AlN(10-10) with every top-layer Al capped by one F and every top-layer N capped by one H, recoil ejection of AlF from the surface, T = 0 K, supercell area 0.93 nm², one trajectory following a 14.74 eV outward normal recoil of the whole AlF species, with its Al atom 1.56 Å deeper than the topmost atom and 3 Al–N bonds to the surface
functional: r2SCAN molecular dynamics
Δr_max of the slab atoms as the ejected AlF comes clear: 1.07 Å

rearranged form of fluorinated monoclinic HfO2(-111), with F, then modified (O replaced by 2 F: 4.6 per nm²), recoil ejection of HfF4 from the surface, HfF4 incl. shared ligands, outward surface-normal recoil of 4.253 eV (one trajectory), 2 Hf-F, 2 F-Hf surface bonds, Hf 1.26 Å below the top atom, 1.31 nm² cell, 0 K
functional: r2SCAN molecular dynamics
remark: may be off, as the trajectory didn't conserve energy well
Δr_max of the slab atoms as the ejected HfF4 comes clear: 0.97 Å

pristine Cu(111) after an uptake of 6.1 F atoms nm⁻², recoil ejection of CuF from the surface, CuF incl. shared ligands, outward surface-normal recoil of 5.356 eV (one trajectory), 9 Cu-Cu and 2 F-Cu surface bonds, Cu 1.44 Å below the top atom, 0.66 nm² cell, 0 K
functional: r2SCAN molecular dynamics
remark: may be off, as the trajectory didn't conserve energy well
Δr_max of the slab atoms as the ejected CuF comes clear: 2.01 Å

H-terminated Si0.5Ge0.5(100)-(2×1), one H per dimer atom, with F replacing H at 1.6 nm⁻², recoil ejection of SiF from the surface, one trajectory at a recoil energy of 7.872 eV, collective outward-normal kick to SiF, 1 Si-Si and 2 Si-Ge surface bonds, Si 1.55 Å below the highest atom, 1.22 nm² cell, 0 K
functional: r2SCAN molecular dynamics
Δr_max of the slab atoms as the ejected SiF comes clear: 1.45 Å

pristine TiN(100) after an uptake of 2.8 F atoms nm⁻², recoil ejection of TiF from the surface, T = 0 K, supercell area 0.71 nm², one trajectory following a 8.526 eV outward normal recoil of the whole TiF species, with its Ti atom 1.82 Å deeper than the topmost atom and 5 Ti–N bonds to the surface
functional: r2SCAN molecular dynamics
Δr_max of the slab atoms as the ejected TiF comes clear: 0.38 Å